Calculated properties

When Cd on Ga's site next to Sn on Ga's site in wurtzite GaN (space group P63mc) (charge +1, spin 1/2, about Cs symmetry, nucleus: Ga with 4 N at 1.93 to 1.95 Å, 1.95 Å from the atom with the most spin, mean of 2 alike) is calculated with PBEsol on HSE06 geometries (remark: the isotropic part lacks core polarization), the Fermi contact term for ⁶⁹Ga is -43.3 MHz and the b(⁶⁹Ga) (axial hf term, A∥ = a + 2b) is 1.90 MHz.